Simulation summary

YGeTe4 (space group P4/nmm); r²SCAN+D4; atomic volume: 29.5 Å³ per atom